Hf2ZrTiSe8, sheet; DFT-LDA; conduction band minimum below the vacuum level: 5.55 eV
TaW3S2Se6 (space group P3m1), As substituting for S (site 2 of 2), 1 in 6; GFN1-xTB (tight binding); DOS near E_F (about ±0.4 eV): 0.436 states/eV per atom